First-principles data

## Dy2CuGe4O12 (P-1)
r²SCAN shifted to the HSE06 gap results
refractive index at 589 nm for light polarized at 34° to b: 1.71
refractive index at 589 nm at 22° to the c axis: 1.78
refractive index at 589 nm in a direction 51° from the a axis: 1.78

## copper platinum fluoride (CuPtF6) (Cc)
DFT (r2SCAN) results
Cu-projected spin moment magnitude from a calculation with spin-orbit coupling: 0.77 μB
total ms (with SOC): 0.99 μB per formula unit

## BaMg10Al2 (Fmmm)
DFT (r2SCAN) results
absolute value of eQV_zz/h at the aluminum nucleus: 3.41 MHz
highest NQR transition frequency for Al: 0.990 MHz

## FePt4 (R-3m)
DFT (r2SCAN) results
saturation magnetic polarisation Js: 0.64 T
spin polarization of the density of states at the Fermi level: 0.0 %

## ZnSc5S8 (F-43m)
DFT (r2SCAN) results
σ_abs/V for a small spherical nanoparticle in water at λ = 400–700 nm: 1.3 μm²/μm³
σ_abs/V for a small spherical nanoparticle in water at λ = 700–1350 nm: 2.2 μm²/μm³

## C12H13CdCl2N5 (P-1)
r²SCAN + SOC results
band gap Eg including spin-orbit coupling (r2SCAN): 3.19 eV

## barium calcium tin oxide (BaCaSn2O6) (Pmn21)
DFT (r2SCAN) results
electron band mass: 0.34 mₑ

## thallium scandium indium fluoride (TlScIn2F6) (R-3)
DFT (r2SCAN) results
average volume of thallium atoms by Bader partitioning: 29.7 Å^3
average volume of scandium atoms by Bader partitioning: 8.2 Å^3
average volume of indium atoms by Bader partitioning: 28.7 Å^3
average volume of fluorine atoms by Bader partitioning: 15.3 Å^3

## gold gallium telluride (AuGaTe2) (Ibam)
hybrid DFT (HSE06) results
computed direct band gap: 0.34 eV
computed Eg (with SOC): 0.29 eV
computed lowest direct energy gap with spin–orbit effects: 0.29 eV

## MnSn2SbS5 (Cmc21)
r²SCAN+rVV10 results
occupied Sb 5s band centre relative to EF: -8.35 eV
number of 5p electrons per antimony atom in filled states: 2.3
number of 3p electrons per sulfur atom in filled states: 4.6
occupied S 3p band centre relative to EF: -3.06 eV

## La4MgAl2 intermetallic (R-3m)
DFT (r2SCAN) results
lanthanum 5d density of states at the Fermi energy per eV per lanthanum atom: 1.28
lanthanum 4f density of states at the Fermi energy per eV per lanthanum atom: 0.084
aluminum 3p density of states at the Fermi energy per eV per aluminum atom: 0.40

## Ba2PtAg2 intermetallic (C2/m)
DFT (r2SCAN) results
remark: metallic, and in good metals electrons carry most of the heat
bulk-to-shear modulus ratio: 2.49
longitudinal sound velocity: 2.75 km s⁻¹
transverse elastic wave velocity vt: 1.40 km s⁻¹
average sound velocity: 1.57 km s⁻¹
Debye temp.: 149 K
minimum lattice thermal conductivity: 0.31 W/(m·K)

## Hf2NbPd9 intermetallic (P4/mmm)
DFT (r2SCAN) results
magnetic moment at the Nb site: 0.79 μB

## KLiB2Br8 (R-3)
r²SCAN+rVV10 results
electron band mass: 1.30 mₑ

## Sc2Mn3Ni intermetallic (C2/m)
DFT (r2SCAN) results
Bader partial charge averaged over Sc sites: 1.44 e
Bader partial charge averaged over Mn sites: -0.52 e
Bader partial charge averaged over Ni sites: -1.33 e

## cesium rubidium protactinium oxide (CsRb2PaO4) (C2/m)
DFT (r2SCAN) results
electric field gradient (EFG) Vzz at cesium nuclei: -28.8 ×10²¹ V/m²
Cs quadrupolar asymmetry parameter ηQ: 0.41
absolute value of eQV_zz/h at the cesium nucleus: 2.39 MHz
highest NQR transition frequency for Cs: 0.503 MHz
electric field gradient (EFG) Vzz at rubidium nuclei: -7.21 ×10²¹ V/m²
Rb quadrupolar asymmetry parameter ηQ: 0.69